DFT results

r²SCAN run on glassy InGaZnO4, Ga atom (bonded to 4 O; 2.50 Å from the defect) at an O vacancy holding one H (charge -1; as H on metal; the missing O was bonded to 1 In, 1 Ga and 1 Zn; nearest metals Zn at 2.0 Å, In at 2.1 Å, Ga at 2.2 Å, Ga at 2.6 Å and Ga at 2.9 Å) (remark: such values missed their lab check; a learned potential made the glass; it may ionize in a larger cell; metals trap two of the electrons, and in HSE06 such forms are almost never as stable as charge +1) finished: ⁷¹Ga QCC (C_Q) = -17.1 MHz, quadrupolar asymmetry parameter ηQ = 0.78